DFT results

Compound  Space group  Functional  E_form [eV atom⁻¹]
Cu2Ti2O5  P-1  DFT (r2SCAN)  -2.35